Calculated properties

Calculations on TiGeMoO6 (space group P-421m, #113) with r²SCAN+U yield a mean atomic volume of 10 Å³ per atom.